Computed values

Within GGA-PBEsol, Be2Hg8Se6Te3S in C2 is found to have an enthalpy of mixing ΔH_mix from the Imm2 end members BeHg4Se3Te2 and BeHg4Se3S2 of 8.409 meV per atom. Within r²SCAN, the (100) surface of Sc2Cu2Sn in #127 (10.6 Å thick) is found to have a specific surface energy of 1.52 J/m². Within r²SCAN, a neutral O vacancy (next to 1 Fe) in ScBiFe2O6 in Amm2 (30-atom cell, from the pure elements) (remark: not the ground state) is found to have a defect formation energy of 3.72 eV. Within LDA, a neutral americium vacancy in AmCl3 in #176 (24 atoms/cell) is found to have a total magnetization of the cell of 27 Bohr magnetons and a maximum local spin moment of 5.580 Bohr magnetons. Ga substituting for Au in ScCo4Au in F-43m (1 in 4) was studied in r²SCAN, where its density of electronic states g(E) within roughly 0.4 eV on either side of the Fermi level equals 0.877 states/eV per atom, its spin polarisation of the electronic states near the Fermi level equals -56.45 % and its maximum local spin moment equals 1.742 Bohr magnetons. Lead at the barium position in BaScAuSe3 in #63 (1 in every 6 substituted) was studied in r²SCAN, where its lattice parameter a equals 4.105 Å, its b-axis lattice constant equals 14.08 Å, its c-axis lattice parameter equals 10.49 Å, its average nearest-neighbor distance at the 10-coordinate dopant site equals 3.383 Å and its atomic volume change ΔΩ/Ω0 equals -0.850 %. Within rev-vdW-DF2, Mg2Pt4AlSi3 in #115 is found to have a density of electronic states g(E) within roughly 0.4 eV on either side of the Fermi level of 0.405 states/eV per atom. Within BEEF-vdW, TiWCu in #129 is found to have a density of electronic states g(E) within roughly 0.4 eV on either side of the Fermi level of 0.585 states/eV per atom. Within r2SCAN+D3(BJ)-ATM, Sb10Se3 in #166 is found to have a density of electronic states g(E) within roughly 0.4 eV on either side of the Fermi level of 0.144 states/eV per atom. Within r²SCAN, a neutral zirconium antisite on the hafnium site in Hf2Zr5NbN8 in #10 (32 atoms/cell) is found to have an average outward movement of the atoms coordinating the defect site of 0.049 Å and a largest displacement of a host atom of 0.093 Å. Within r2SCAN+D4+SOC, the (110) surface of La2Sb in #62 (8.1 Å thick) is found to have a work function Φ of 2.87 eV. Within HSE, lithium at the calcium position in Ca2RuZn3 in #166 (1 in every 8 substituted) is found to have a density of electronic states g(E) within roughly 0.4 eV on either side of the Fermi level of 0.334 states/eV per atom.